Be on Si's site at the C core of the basal 90° Shockley partial in SiC in P63mc (4H polytype, Burgers vector 1/3⟨1-100⟩, line along ⟨11-20⟩, glide plane (0001), core structure: glide set, with the double-period reconstruction, one defect per 12.3 Å of line) was studied in HSE06 on r²SCAN geometries (remark: the same calculation in r2SCAN missed its lab check in Si), where its binding energy to the dislocation (positive if they attract, Fermi level 0.49 eV above the valence band) equals 1.77 eV and its binding energy to the dislocation (positive if they attract, Fermi level 2.91 eV above the valence band) equals 0.16 eV.
Within HSE06, H interstitial near the Si(001) interface with HfO₂ (0.5 Å into the Si from interface 2, the lower (001) face of Si against HfO2, bonded to 1 O at charge +1, bonded to 2 Hf at charge -1) (remark: one site in one model; shallow levels aren't counted; its depth differs with its charge) is found to have a stable charge with the Fermi level at the VBM of Si of 1 e and a stable charge with the Fermi level at the CBM of Si of -1 e.
a short-circuited RuAl(110)/Hf₀.₅Zr₀.₅O₂(001)/RuAl(110) capacitor with a ferroelectric Pca2_1 film (8 cation layers, ordered alloy, CsCl-structure RuAl lattice-matched to the film, abrupt monodomain, P measured from cubic fluorite, top interface with an extra 1/2 F per outermost cation, polarization directed toward the top interface) was studied in PBEsol on r²SCAN+rVV10 geometries (remark: the same calculation in HSE06 missed its lab check), where its electron barrier (interface that the polarization points away from) equals 1.46 eV, its electron barrier (interface that the polarization points toward) equals 1.89 eV, its hole barrier (interface that the polarization points away from) equals 2.58 eV and its hole barrier (interface that the polarization points toward) equals 2.15 eV.
Within RPBE on r²SCAN geometries, Sb diffusion by exchange with a vacancy in cubic trimolybdenum silicide in Pm3̄n, no. 223 (substitutional on the Mo site, paired with V_Mo) (remark: the same calculation in r2SCAN missed its lab check; an upper bound) is found to have an activation energy of diffusion at a fixed vacancy concentration of 1.30 eV.